- Al3 Fe4 Si1 in P4/mmm, tetragonal: r2SCAN mean energy of a set of vacancies 1.12 eV
- La4Ga6O15 in Ima2, interstitial Cu: the study of a defect (r²SCAN, against HSE06's band edges) defect's formation energy in mid-gap, under the growth that favours it 1.35 eV, mid-gap cost of interstitial Cu from its element 1.35 eV
- Ge1 In3 O6 (0001) surface in R-3, rhombohedral: r2SCAN ionization potential 4.69 eV
- Bi2WO6 in Aea2, (100) surface: the study of adsorption in HSE06 (starting from r²SCAN's structures) adsorption energy of OH by HSE06 1.74 eV
- C2 Lu1 Nb1 in R-3m, rhombohedral, neutral carbon vacancy defect (Vac_C), C-rich: r2SCAN formation energy 0.62 eV
- C54 TiSi2, dilute limit of S doping: r2SCAN heat of solution of S on Si's site -0.30 eV, heat of solution of S on Si's site at saturation 1.41 eV, change of volume by one atom of S on Si's site -0.7 Å³, binding energy of S on Si's site with a vacancy 0.75 eV
- K3AsSe4 in Pnma: r2SCAN volume 32.3 Å³/atom
- Hf3 Ni3 Sb4 in I-43d, cubic: PBEsol magnetic moment 0.00 μB/atom